Sr3In6PbAs5 (P31m), close pair by HSEsol (remark: doubtful: the moment doesn't fit the electron count, so bands are partly filled on this k-mesh) → calculated gap between filled and empty levels 0.000 eV, net spin moment of the cell 0.506 μB, largest spin moment on one atom 0.075 μB
Hf2Zr3TaN6 (P3m1), Nb substituting for Hf (Nb_Hf) (site 2 of 2), x_Nb = 25% by r2SCAN meta-GGA → lattice constant a 3.109 Å, lattice constant c 16.53 Å, mean distance from the doped site to its 6 nearest neighbours 2.233 Å, change in volume per atom -0.654 %
Si4CGe3 (Amm2) by r2SCAN meta-GGA → density of states within about 0.4 eV of the Fermi level 0.105 states/eV per atom
FeB-type titanium monosilicide, (100) surface, slab thickness = 9.8 Å by DFT (PBE) → work function 2.98 eV
zinc-blende cadmium monosulfide (F-43m), (110) surface, slab thickness = 10.3 Å by DFT-LDA → ionization potential 6.14 eV [measured: CdS (phase not stated): ionisation energy 6.7 eV (single crystal, (110) face, 1x1 surface)]
Al2PAs (Pmn21) by GFN1-xTB (tight binding) → bulk modulus 69 GPa
beta-tin elemental silicon (I41/amd) by DFT (PBEsol) → lattice constant a 4.766 Å, lattice constant c 2.642 Å, density 3.108 g/cm³, mean distance to the nearest neighbour 2.473 Å, shortest distance between two atoms 2.473 Å [measured: Si (cubic, Fd-3m): density 2.33 g/cm³ (298 K)]
MnB, (001) film, about 8 Å thick, with Co for the outermost Mn by revPBE → density of states within about 0.2 eV of the Fermi level 0.608 states/eV per atom, spin polarisation near the Fermi level 13.70 %, largest spin moment on one atom 2.047 μB
Ga4AlP5 (Imm2), (100) surface, slab thickness = 7.8 Å by PET-MAD-S 1.6 (machine-learned potential) → surface energy 0.90 J/m2
In5GaP3As3 (Cm) by SCAN → energy of mixing from In2PAs and Ga2PAs in the Cm structure 11.45 meV/atom
In2NSb (R3m), (11-20) surface, 7.8 Å film by PBEsol+D3(BJ) (remark: doubtful) → density of states within about 0.2 eV of the Fermi level 0.152 states/eV per atom
WMoN2 (Cm) by AM05 (remark: doubtful: it includes the strain energy of another functional's geometry) → formation energy -0.62 eV/atom
PbSnSeTe (R3m), (11-20) surface, slab thickness = 8.7 Å by r2SCAN meta-GGA → electron affinity 3.73 eV
MgMn2Ir (Ama2), (100) surface, 4.5 Å film by MACE-MPA-0 (machine-learned potential) (remark: not the ground state) → surface energy 1.25 J/m2
PdNiGe2 (Pmn21) by PET-OMat-S (machine-learned potential) → bulk modulus 122 GPa
In2AlPAs2 (Cm), (010) surface, slab thickness = 8.3 Å by DFT (PBE) → calculated smallest direct gap 1.267 eV